SrFe4O7 (space group P-31c)
functional: r2SCANh
computed band gap E_g: 2.7 eV

orthorhombic BNi (space group Cmcm, no. 63)
functional: r²SCAN
net spin moment: 0.0 Bohr magnetons per atom

Li5NiN2 (space group P6/mmm), double counting: fixed, bands: pbesol, kelvin: 600
functional: PBEsol+DMFT at 600 K with a fixed double counting, paramagnetic
paramagnetic DMFT band gap: 1.0 eV
max. long-lived local moment m_z (DMFT, PM phase): 0.89 Bohr magnetons
largest DMFT instantaneous on-site magnetic moment (z component): 1.13 Bohr magnetons

Ba2Ca2Sb2O (space group I4/mmm)
functional: r²SCAN
formation enthalpy: -1.9 eV/atom

Ti2Mn3Ge (space group P63/mmc)
functional: r²SCAN
formation enthalpy: -0.3 eV/atom

triclinic Sb2Se7V (space group P-1, no. 2)
functional: HSE06+D3
volume: 27 A^3/atom

(21-30) hexagonal Mn3SiTiZr surface (space group P63mc, no. 186)
functional: r²SCAN
vacuum work function: 3.8 eV

cubic BrLi (space group F-43m, no. 216)
functional: the relaxation of a second structure type (r2SCAN)
E_g(rock salt) − E_g(starting phase) at the DFT level: 0.22 eV
relative volume change on going to the rocksalt phase: -17.7 %

CrMn2Pd (space group Cmcm)
functional: r²SCAN
formation enthalpy: -0.2 eV/atom

triclinic AlGe4 (space group P-1, no. 2)
functional: r²SCAN
net spin moment: 0.0 Bohr magnetons per atom

orthorhombic Al7B16 (space group Pmmm, no. 47), no spin
functional: r²SCAN
computed band gap E_g: 0.0 eV

monoclinic F5K3Sr (space group P21/m, no. 11)
functional: r²SCAN
volume: 18 A^3/atom

triclinic O4RuTl (space group P-1, no. 2)
functional: r2SCAN+U
site magnetic moment (max.): 1.41 Bohr magnetons
μ_0M: 0.00 T
ferromagnetic stabilization energy relative to the lowest competing magnetic order: -154 meV per magnetic atom

CsAgCuF6 (space group C2/c)
functional: HSE06
computed band gap E_g: 2.5 eV

AlGe (space group R-3m)
functional: the learned potential PET-MAD, at its own relaxed structure and not DFT's
equilibrium volume predicted by a machine-learned interatomic potential: 22.22 A^3/atom
formation energy ΔE_f with structures relaxed and evaluated by a machine-learned interatomic potential: 0.097 eV/atom
ΔE_MLIP vs. competing phases (all phases MLIP-relaxed): 97 meV atom⁻¹

monoclinic As2Mn3 (space group C2/m, no. 12)
functional: r2SCAN+rVV10
site magnetic moment (max.): 4.09 Bohr magnetons
μ_0M: 0.00 T
modulus of the electron spin polarization P(E_F): 0.00 %
ferromagnetic stabilization energy relative to the lowest competing magnetic order: -230.6 meV per magnetic atom

(001) monoclinic Al3MnN4 surface (space group Pm, no. 6)
functional: r²SCAN
surface formation energy: 1.9 J m-2

monoclinic Mn2O3 (space group C2/c, no. 15)
functional: r2SCAN+U
formation enthalpy: -2.0 eV/atom
experiment: Mn2O3 (cubic, Ia-3): formation enthalpy -958 kJ/mol, or -1.99 eV/atom (298 K)

alpha-CsF2H
functional: r²SCAN
volume: 18 A^3/atom

Bi3ScMo2O12 (space group C2/c), (010) surface
functional: r²SCAN
surface formation energy: 0.6 J m-2

trigonal BiNbO4 (space group P3, no. 143)
functional: r²SCAN
net spin moment: 0.0 Bohr magnetons per atom

tetragonal Ba4K5Nb8O30Ru2 (space group P4/m, no. 83)
functional: r²SCAN
density ρ: 5.58 g/cc
atomisation energy per atom: 6.03 eV/atom
density of states at the Fermi energy: 0.109 per eV per atom

hexagonal Mo6N9Ni2 (space group P63/mcm, no. 193)
functional: r²SCAN
volume: 10 A^3/atom

Cr3PoTe3 (space group Cm)
functional: r²SCAN
bulk modulus: 51 GPa